Calculated properties

Crystal & Symmetry & System & Theory & Remark & Defect formation energy with E$_F$ halfway between the VBM and CBM [eV] \\
\hline
Fr$_3$Lu(PO$_4$)$_2$ & P$\bar{3}$m1 & Hf$_{\mathrm{Lu}}$ center, at the allowed chemical potentials that minimize its formation energy & r2SCAN with HSE06 band edges & further charges may be stable & -0.36 \\
bixbyite In2O3 & Ia-3 & W on In's site, site 24d at 0.28 0 0.25, in the growth that favours it most & r2SCAN with HSE06 band edges & further charges may be stable; Its formation energy is below zero at every Fermi level, so either the crystal takes up this defect in bulk, or a competing phase that would limit it isn't listed & -3.71 \\
epsilon-bismuth oxide & - & O$_{\mathrm{i}}$ center, at the allowed chemical potentials that minimize its formation energy & r2SCAN with HSE06 band edges & further charges may be stable & 1.30 \\
arsenic pentoxide (As$_2$O$_5$) & P2$_1$2$_1$2$_1$ & Mo$_{\mathrm{As}}$ center, 4a site at x = 0.12, y = 0.65, z = 0.9, in equilibrium with the competing phases the host would decompose into & r2SCAN with HSE06 band edges & - & 0.16 \\
potassium triniobate (KNb$_3$O$_8$) & Cmcm & F$_{\mathrm{O}}$ center, Wyckoff position 8f (0, 0.43, 0.56), at the chemical potential limit most favorable to the defect & r2SCAN with HSE06 band edges & further charges may be stable & -1.14 \\
Sc6MoO12 & R-3 & interstitial Sc, in the growth that favours it most & r2SCAN with HSE06 band edges & further charges may be stable & 0.18 \\
β-tin tetraborate & - & N$_{\mathrm{O}}$ center, 4b site (0.22, 0.87, 0.27), under growth conditions most favorable to the defect & r2SCAN with HSE06 band edges & further charges may be stable & 0.64 \\
La$_6$WO$_{12}$ (lanthanum tungsten oxide) & R$\bar{3}$ & Gd$_{\mathrm{La}}$ center, at the allowed chemical potentials that minimize its formation energy & r2SCAN with HSE06 band edges & further charges may be stable & 0.15 \\
PbAs$_2$O$_6$ & P$\bar{3}$1m & W$_{\mathrm{As}}$ center, at the allowed chemical potentials that minimize its formation energy & r2SCAN with HSE06 band edges & - & 1.15 \\
columbite-type zinc metavanadate & - & Mo$_{\mathrm{V}}$ center, at the allowed chemical potentials that minimize its formation energy & r2SCAN with HSE06 band edges & further charges may be stable & -0.66 \\
anatase (titanium dioxide) & - & W$_{\mathrm{Ti}}$ center, at the allowed chemical potentials that minimize its formation energy & r2SCAN with HSE06 band edges & further charges may be stable & -2.78 \\
Ba$_5$SrO$_6$ (barium strontium oxide) & C2/m & La$_{\mathrm{Ba}}$ center, 4g site at (0, 0.34, 0), under growth conditions most favorable to the defect & r2SCAN with HSE06 band edges & further charges may be stable & -1.64 \\